Computed values

otherwise H-saturated Si(001)(2×1) containing rebonded SB steps, reaction SiH2Cl2(g) → SiHCl2* + H* (dissociative adsorption) at two neighbouring rebonded atoms at a step's foot (bare Si and bare Si), lateral cell area of 4.73 nm² / r2SCAN+rVV10 / bond distance of the new Si-Si bond in the product state: 2.33 angstrom / H-Si internuclear distance across the new bond in the optimized product structure: 1.49 angstrom